Calculated properties

When the ligand transfer F* + Si(CH3)4 → CH3* + SiF(CH3)3, which hands CH3 to a top Ca atom (originally bonded to 7 F) on CaF2(111) facet (1.52 nm² cell) is calculated with r2SCAN+rVV10, the interatomic C-Ca distance in the activated complex (bond made by the reaction) is 2.83 Å, the interatomic Si-F distance in the activated complex (bond made by the reaction) is 1.70 Å, the Si-C separation at the saddle point (bond broken in the reaction) is 2.45 Å, the length of the shortest of 3 scissile F-Ca bonds in the transition-state geometry is 2.33 Å, the F–Ca separation at the saddle point (longest of 3 bonds broken in the reaction) is 4.71 Å and the ν_imag of the transition state (lower bound) is 538 1/cm.